DFT results

At the harmonic transition-state theory on RPBE//rev-vdW-DF2 level, acetylacetonate release Ir(C2H4)2(acac)* → Ir(C2H4)2* + acac* on iridium (111) (acac: acetylacetonate) (remark: it probably has a faster way to split; DFT didn't follow the whole path; the reactant is unbound in this method, so this means little) shows a log10 of the forward rate constant in s⁻¹ (200 °C) of 10.2, a log10 of the forward rate constant in s⁻¹ (300 °C) of 10.7 and a log10 of the forward rate constant in s⁻¹ (400 °C) of 11.1.
At the harmonic transition-state theory on rev-vdW-DF2 level, the elementary step Ta(HBr)NBr3(ad) → TaNBr3(ad) + HBr(ad) on ε-TaN(10-11) terminated by N atoms (remark: this method missed its lab check on barriers; the saddle has no imaginary mode on a rigid slab) shows a log10 of the forward rate constant in s⁻¹ (200 °C) of 6.9, a log10 of the forward rate constant in s⁻¹ (300 °C) of 8.0, a log10 of the forward rate constant in s⁻¹ (400 °C) of 8.7 and a log10 of the backward rate constant in s⁻¹ (300 °C, per site at unit coverages) of -0.7.
At the harmonic transition-state theory on optB88-vdW//rev-vdW-DF2 level, the conversion of adsorbed CH2CN and adsorbed oxygen into adsorbed CHCN and adsorbed OH on Cu(111) (remark: the same calculation in rev-vdW-DF2 missed its lab check on barriers) shows a log10 of the forward rate constant in s⁻¹ (200 °C, per site at unit coverages) of 4.5, a log10 of the forward rate constant in s⁻¹ (300 °C, per site at unit coverages) of 5.9, a log10 of the forward rate constant in s⁻¹ (400 °C, per site at unit coverages) of 6.9 and a log10 of the backward rate constant in s⁻¹ (300 °C, per site at unit coverages) of 6.9.
According to harmonic transition-state theory on RPBE//rev-vdW-DF2, MoOCl3* decomposition to MoOCl2* + Cl* over Mo/N-terminated β-Mo2N(001) (remark: it probably has a faster way to split) has a log10 of the forward rate constant in s⁻¹ (200 °C) of 9.0, a log10 of the forward rate constant in s⁻¹ (300 °C) of 9.7, a log10 of the forward rate constant in s⁻¹ (400 °C) of 10.2, a log10 of the backward rate constant in s⁻¹ (300 °C, per site at unit coverages) of 10.5 and a log10 of the reaction probability per collision from the gas (300 °C) of 0.0.
According to harmonic transition-state theory on rev-vdW-DF2, the reaction SiClI2* → SiI2* + Cl* on Si-terminated ZrSi2(021) (axes c < a < b) (remark: this method missed its lab check on barriers; the saddle has no imaginary mode on a rigid slab; the surface itself rearranges; the saddle is mainly another motion than the bond's breaking) has a log10 of the forward rate constant in s⁻¹ (200 °C) of 8.5, a log10 of the forward rate constant in s⁻¹ (300 °C) of 9.1, a log10 of the forward rate constant in s⁻¹ (400 °C) of 9.6 and a log10 of the backward rate constant in s⁻¹ (300 °C, per site at unit coverages) of 2.5.
According to harmonic transition-state theory on optB88-vdW//rev-vdW-DF2, the reaction Ru(cyclo[CCHCHCHCH])(C2H5)(CO)2* → Ru(C2H5)(CO)2* + cyclo[CCHCHCHCH]* on Ru(0001) (remark: the same calculation in rev-vdW-DF2 missed its lab check on barriers; a ligand is bound by another atom than usual) has a log10 of the forward rate constant in s⁻¹ (200 °C) of 0.8, a log10 of the forward rate constant in s⁻¹ (300 °C) of 2.9 and a log10 of the forward rate constant in s⁻¹ (400 °C) of 4.4.
At the harmonic transition-state theory on rev-vdW-DF2 level, the reaction Al(CH3)Cl* → AlCl* + CH3* on Co(0001) (remark: this method missed its lab check on barriers; no saddle, as the path falls straight to the products) shows a log10 of the forward rate constant in s⁻¹ (200 °C) of 9.9, a log10 of the forward rate constant in s⁻¹ (300 °C) of 10.2, a log10 of the forward rate constant in s⁻¹ (400 °C) of 10.4 and a log10 of the backward rate constant in s⁻¹ (300 °C, per site at unit coverages) of 9.1.
According to harmonic transition-state theory on r2SCAN+rVV10//rev-vdW-DF2, the decomposition of chemisorbed or physisorbed AlClI2 to surface-bound AlI2 and Cl on Al/Ir-terminated IrAl(110) (remark: the same calculation in rev-vdW-DF2 missed its lab check on barriers; further bonds break past the saddle) has a log10 of the forward rate constant in s⁻¹ (200 °C) of 3.4, a log10 of the forward rate constant in s⁻¹ (300 °C) of 5.0, a log10 of the forward rate constant in s⁻¹ (400 °C) of 6.1, a log10 of the backward rate constant in s⁻¹ (300 °C, per site at unit coverages) of 12.2 and a log10 of the reaction probability per collision from the gas (300 °C) of 0.0.
According to harmonic transition-state theory on RPBE//rev-vdW-DF2, the reaction TiI4* + Si* → TiI3* + SiI* on Si/Ti-terminated C54-TiSi2(131) (axes a < b < c) (remark: close to its periodic image, so may depend on the cell's size) has a log10 of the forward rate constant in s⁻¹ (200 °C, per site at unit coverages) of 1.2, a log10 of the forward rate constant in s⁻¹ (300 °C, per site at unit coverages) of 3.1 and a log10 of the forward rate constant in s⁻¹ (400 °C, per site at unit coverages) of 4.5.
At the harmonic transition-state theory on rev-vdW-DF2 level, the surface reaction CH3CHCH* → CH2CHCH* + H* on the Si-terminated IrSi(011) surface (axes b < a < c) (remark: this method missed its lab check on barriers) shows a log10 of the forward rate constant in s⁻¹ (200 °C) of 4.0, a log10 of the forward rate constant in s⁻¹ (300 °C) of 5.7, a log10 of the forward rate constant in s⁻¹ (400 °C) of 6.8 and a log10 of the backward rate constant in s⁻¹ (300 °C, per site at unit coverages) of 3.3.
At the harmonic transition-state theory on r2SCAN+rVV10//rev-vdW-DF2 level, the reaction Mo(PhEt)* → Mo(cyclo[C(CHCH3)CHCHCHCHCH])* + H* on Mo(321) (PhEt: ethylbenzene) (remark: the same calculation in rev-vdW-DF2 missed its lab check on barriers; the barrier may be too low, as DFT didn't follow the whole path) shows a log10 of the forward rate constant in s⁻¹ (200 °C) of 9.1, a log10 of the forward rate constant in s⁻¹ (300 °C) of 9.8, a log10 of the forward rate constant in s⁻¹ (400 °C) of 10.4 and a log10 of the backward rate constant in s⁻¹ (300 °C, per site at unit coverages) of 4.0.
At the harmonic transition-state theory on r2SCAN+rVV10//rev-vdW-DF2 level, the reaction Co(acac)2* → Co(acac)* + acac* on Al/Co-terminated CoAl(110) precovered with 5.0 CH3 per nm² (1.6 nm² cell, acac: acetylacetonate) (remark: the same calculation in rev-vdW-DF2 missed its lab check on clean surfaces' barriers; the energy of spin polarization is rev-vdW-DF2's; the layer rearranges into a higher form than its reference, and a lower one may exist; getting through the layer probably has a higher barrier; only an estimate, as no saddle converged; the slab's lower magnetic state isn't used; may be too fast, as any rise to the separated fragments isn't counted; may be off by tenths of an eV, from the treatment of spin; may be bound too weakly, as this method favours another spin) shows a log10 of the forward rate constant in s⁻¹ (200 °C) of 3.9, a log10 of the forward rate constant in s⁻¹ (300 °C) of 5.3 and a log10 of the forward rate constant in s⁻¹ (400 °C) of 6.3.
At the harmonic transition-state theory on r2SCAN+rVV10//rev-vdW-DF2 level, the reaction Ru(Me-amd)2(CO)* → Ru(Me-amd)(CO)* + Me-amd* on Ru/Si-terminated CsCl-type RuSi(110) (Me-amd: N,N'-dimethylacetamidinate) (remark: the same calculation in rev-vdW-DF2 missed its lab check on barriers) shows a log10 of the forward rate constant in s⁻¹ (200 °C) of 6.2, a log10 of the forward rate constant in s⁻¹ (300 °C) of 7.4, a log10 of the forward rate constant in s⁻¹ (400 °C) of 8.3 and a log10 of the backward rate constant in s⁻¹ (300 °C, per site at unit coverages) of 3.1.
At the harmonic transition-state theory on optB88-vdW//rev-vdW-DF2 level, the surface reaction CH3CH(CH3)OH_ads → CH3CH(CH2)OH_ads + H_ads on Rh(111) with 3.0 × 10¹⁴ cm⁻² of preadsorbed PF3 (slab cell with a surface area of 1.01 nm²) (remark: the same calculation in rev-vdW-DF2 missed its lab check on clean surfaces' barriers; may be too fast, as any rise to the separated fragments isn't counted) shows a log10 of the forward rate constant in s⁻¹ (200 °C) of 3.6, a log10 of the forward rate constant in s⁻¹ (300 °C) of 5.0 and a log10 of the forward rate constant in s⁻¹ (400 °C) of 6.0.
According to harmonic transition-state theory on RPBE//rev-vdW-DF2, the reaction (EtCp)* → cyclo[C(CHCH3)CHCHCHCH]* + H* on Al-terminated RuAl(100) has a log10 of the forward rate constant in s⁻¹ (200 °C) of 0.4, a log10 of the forward rate constant in s⁻¹ (300 °C) of 2.5, a log10 of the forward rate constant in s⁻¹ (400 °C) of 4.0 and a log10 of the backward rate constant in s⁻¹ (300 °C, per site at unit coverages) of 1.0.
At the harmonic transition-state theory on RPBE//rev-vdW-DF2 level, dissociation of adsorbed SiHBr into SiH* and Br* on Si-terminated t-MoSi2(112) (tetragonal) shows a log10 of the forward rate constant in s⁻¹ (200 °C) of 10.7, a log10 of the forward rate constant in s⁻¹ (300 °C) of 11.0 and a log10 of the forward rate constant in s⁻¹ (400 °C) of 11.2.
According to harmonic transition-state theory on optB88-vdW//rev-vdW-DF2, the reaction Rh(acac)3* → Rh(acac)2* + acac* on Si-terminated MnP-type RhSi(011) (axes b < a < c) precovered with 2.5 N(CH3)2 per nm² (1.58 nm² cell, acac: acetylacetonate) (remark: the same calculation in rev-vdW-DF2 missed its lab check on clean surfaces' barriers; a lower path may have been missed; may be too fast, as any rise to the separated fragments isn't counted) has a log10 of the forward rate constant in s⁻¹ (200 °C) of -1.9, a log10 of the forward rate constant in s⁻¹ (300 °C) of 0.2 and a log10 of the forward rate constant in s⁻¹ (400 °C) of 1.7.
At the harmonic transition-state theory on optB88-vdW//rev-vdW-DF2 level, cleavage of bromine from surface-bound TiBr4, with TiBr3 and Br both staying adsorbed, on Al3Ti(110) terminated by aluminum (remark: the same calculation in rev-vdW-DF2 missed its lab check on barriers; the program warned about an electronic state; no saddle was found on the path) shows a log10 of the forward rate constant in s⁻¹ (200 °C) of 10.9, a log10 of the forward rate constant in s⁻¹ (300 °C) of 11.5, a log10 of the forward rate constant in s⁻¹ (400 °C) of 11.9 and a log10 of the backward rate constant in s⁻¹ (300 °C, per site at unit coverages) of 12.2.
At the harmonic transition-state theory on RPBE//rev-vdW-DF2 level, H2O(ad) + O(ad) → 2 OH(ad) on TaSi2(10-12) (Si termination) (remark: the surface itself rearranges) shows a log10 of the forward rate constant in s⁻¹ (200 °C, per site at unit coverages) of 10.3, a log10 of the forward rate constant in s⁻¹ (300 °C, per site at unit coverages) of 10.5 and a log10 of the forward rate constant in s⁻¹ (400 °C, per site at unit coverages) of 10.7.
According to harmonic transition-state theory on RPBE//rev-vdW-DF2, CH3NH(a) → CH3(a) + NH(a) at the Si-terminated NiSi2(111) surface has a log10 of the forward rate constant in s⁻¹ (200 °C) of -15.1, a log10 of the forward rate constant in s⁻¹ (300 °C) of -10.3, a log10 of the forward rate constant in s⁻¹ (400 °C) of -6.8 and a log10 of the backward rate constant in s⁻¹ (300 °C, per site at unit coverages) of -8.5.
According to harmonic transition-state theory on rev-vdW-DF2, cleavage of hydrogen from surface-bound SiH3Br, with SiH2Br and H both staying adsorbed, on Mo5Si3(110) terminated by silicon (remark: this method missed its lab check on barriers; the barrier may be too low, as DFT didn't follow the whole path; it probably has a faster way to split) has a log10 of the forward rate constant in s⁻¹ (200 °C) of 12.7, a log10 of the forward rate constant in s⁻¹ (300 °C) of 12.7, a log10 of the forward rate constant in s⁻¹ (400 °C) of 12.7, a log10 of the backward rate constant in s⁻¹ (300 °C, per site at unit coverages) of 6.3 and a log10 of the reaction probability per collision from the gas (300 °C) of 0.0.
At the harmonic transition-state theory on rev-vdW-DF2 level, the reaction NH3* + F* → NH2* + HF* on the Co/Si-terminated CoSi(100) surface (remark: this method missed its lab check on barriers) shows a log10 of the forward rate constant in s⁻¹ (200 °C, per site at unit coverages) of -0.5, a log10 of the forward rate constant in s⁻¹ (300 °C, per site at unit coverages) of 1.8, a log10 of the forward rate constant in s⁻¹ (400 °C, per site at unit coverages) of 3.5 and a log10 of the backward rate constant in s⁻¹ (300 °C, per site at unit coverages) of 10.8.
According to harmonic transition-state theory on rev-vdW-DF2, cleavage of hydrogen from surface-bound CH3CH2CH2C, with CH3CH2CHC and H both staying adsorbed, on Mo3Si(110) terminated by silicon (remark: this method missed its lab check on barriers) has a log10 of the forward rate constant in s⁻¹ (200 °C) of 8.9, a log10 of the forward rate constant in s⁻¹ (300 °C) of 9.6, a log10 of the forward rate constant in s⁻¹ (400 °C) of 10.1 and a log10 of the backward rate constant in s⁻¹ (300 °C, per site at unit coverages) of 10.8.
At the harmonic transition-state theory on rev-vdW-DF2 level, cleavage of bromine from surface-bound AlBrCl3, with AlCl3 and Br both staying adsorbed, on Al3Ta(110) terminated by aluminum (remark: this method missed its lab check on barriers) shows a log10 of the forward rate constant in s⁻¹ (200 °C) of 12.0, a log10 of the forward rate constant in s⁻¹ (300 °C) of 12.0, a log10 of the forward rate constant in s⁻¹ (400 °C) of 12.1 and a log10 of the backward rate constant in s⁻¹ (300 °C, per site at unit coverages) of 9.3.
According to harmonic transition-state theory on r2SCAN+rVV10//rev-vdW-DF2, the reaction CH2OH* → CH2* + OH* on Hf/N-terminated HfN(100) (remark: the same calculation in rev-vdW-DF2 missed its lab check on barriers; the program warned about an electronic state) has a log10 of the forward rate constant in s⁻¹ (200 °C) of 8.6, a log10 of the forward rate constant in s⁻¹ (300 °C) of 9.4, a log10 of the forward rate constant in s⁻¹ (400 °C) of 10.0 and a log10 of the backward rate constant in s⁻¹ (300 °C, per site at unit coverages) of -4.8.
According to harmonic transition-state theory on rev-vdW-DF2, the reaction COH* → OH* + C* on Ni/Si-terminated NiSi(010) (axes b < a < c) (remark: this method missed its lab check on barriers) has a log10 of the forward rate constant in s⁻¹ (200 °C) of 8.3, a log10 of the forward rate constant in s⁻¹ (300 °C) of 9.1, a log10 of the forward rate constant in s⁻¹ (400 °C) of 9.6 and a log10 of the backward rate constant in s⁻¹ (300 °C, per site at unit coverages) of -1.9.
According to harmonic transition-state theory on RPBE//rev-vdW-DF2, cleavage of hydrogen from surface-bound CH3CH2CH3, with CH3CH2CH2 and H both staying adsorbed, on NbSi2(10-12) terminated by silicon (remark: the reactant is unbound in this method, so this means little) has a log10 of the forward rate constant in s⁻¹ (200 °C) of -2.9, a log10 of the forward rate constant in s⁻¹ (300 °C) of -0.4 and a log10 of the forward rate constant in s⁻¹ (400 °C) of 1.4.
According to harmonic transition-state theory on r2SCAN+rVV10//rev-vdW-DF2, the surface reaction SiH2F2* → SiH2F* + F* on the Si-terminated PtSi(011) surface (axes b < a < c) (remark: the same calculation in rev-vdW-DF2 missed its lab check on barriers) has a log10 of the forward rate constant in s⁻¹ (200 °C) of 5.5, a log10 of the forward rate constant in s⁻¹ (300 °C) of 6.5, a log10 of the forward rate constant in s⁻¹ (400 °C) of 7.2, a log10 of the backward rate constant in s⁻¹ (300 °C, per site at unit coverages) of -4.4 and a log10 of the reaction probability per collision from the gas (300 °C) of -6.4.
According to harmonic transition-state theory on optB88-vdW//rev-vdW-DF2, the reaction CH3N(C)CH2CH(CH2)O* → CH3N(C)CH2CHCH2* + O* on Ni(111) (remark: the same calculation in rev-vdW-DF2 missed its lab check on barriers) has a log10 of the forward rate constant in s⁻¹ (200 °C) of 9.1, a log10 of the forward rate constant in s⁻¹ (300 °C) of 9.8, a log10 of the forward rate constant in s⁻¹ (400 °C) of 10.3 and a log10 of the backward rate constant in s⁻¹ (300 °C, per site at unit coverages) of 3.4.
At the harmonic transition-state theory on RPBE//rev-vdW-DF2 level, the reaction W(OH)Cl4* → WOCl4* + H* on Si-terminated tetragonal WSi2(112) (remark: the surface itself rearranges; only an estimate, as no saddle converged) shows a log10 of the forward rate constant in s⁻¹ (200 °C) of 6.8, a log10 of the forward rate constant in s⁻¹ (300 °C) of 7.9 and a log10 of the forward rate constant in s⁻¹ (400 °C) of 8.7.
At the harmonic transition-state theory on rev-vdW-DF2 level, the reaction Me-amd* → CH3NC(CH3)NCH2* + H* on Al/Sc-terminated Al3Sc(111) (Me-amd: N,N'-dimethylacetamidinate) (remark: this method missed its lab check on barriers) shows a log10 of the forward rate constant in s⁻¹ (200 °C) of 3.5, a log10 of the forward rate constant in s⁻¹ (300 °C) of 5.1, a log10 of the forward rate constant in s⁻¹ (400 °C) of 6.3 and a log10 of the backward rate constant in s⁻¹ (300 °C, per site at unit coverages) of 2.8.
At the harmonic transition-state theory on r2SCAN+rVV10//rev-vdW-DF2 level, the reaction Rh(CH3C(O)CC(CH3)O)(acac)* → Rh(acac)* + CH3C(O)CC(CH3)O* on Al/Rh-terminated RhAl(110) (acac: acetylacetonate) (remark: the same calculation in rev-vdW-DF2 missed its lab check on barriers; the barrier may be too low, as DFT didn't follow the whole path) shows a log10 of the forward rate constant in s⁻¹ (200 °C) of 8.1, a log10 of the forward rate constant in s⁻¹ (300 °C) of 9.1, a log10 of the forward rate constant in s⁻¹ (400 °C) of 9.8 and a log10 of the backward rate constant in s⁻¹ (300 °C, per site at unit coverages) of 5.7.